DFT results

At the r²SCAN+rVV10 level, Ni(001) on ThH2-type Pt2Si(101) (remark: this method failed its lab check) shows a work of separation of 3.39 J/m², a work of adhesion (at most twice the metal's surface energy) of 3.39 J/m² and a contact angle of 81 degrees.
At the hybrid DFT (HSE06) level, P substituting for Si at the ScSi(010)/Si(001) interface (incorporated dose: 1.69x10^14 at/cm2) (remark: a lone dopant may differ; an idealized interface; the same calculation in r2SCAN failed its lab check) shows an energy relative to the main interface site (in place of Si, in the interior of Si) of 1.69 eV, an energy relative to the main interface site (in place of Si, in the third atomic layer of Si) of 1.66 eV, an energy relative to the main interface site (in place of Si, in the first atomic layer of Si) of 0.00 eV and an energy relative to the main interface site (in place of Si, in the interior of ScSi) of 0.44 eV.